Computed values

formula & method & result \\
\hline
MoCl adsorbed on Mo(110) & rev-vdW-DF2 & minimum Mo-Mo bond length between adsorbate and surface 2.40 angstrom; minimum bond length from adsorbed-species chlorine to surface molybdenum 2.52 angstrom; Mo-Cl bond length of the adsorbed species 2.46 angstrom \\
MoO(NH3)Cl adsorbate on the mixed molybdenum/nitrogen termination of beta-Mo2N(001) & rev-vdW-DF2 & minimum Mo-Mo bond length between adsorbate and surface 2.65 angstrom; minimum bond length from adsorbed-species chlorine to surface molybdenum 2.49 angstrom; minimum bond length from adsorbed-species oxygen to surface molybdenum 2.00 angstrom; Mo-Cl bond length of the adsorbed species 2.43 angstrom; Mo-N bond length of the adsorbed species 2.29 angstrom; N-H bond length of the adsorbed species 1.02 angstrom \\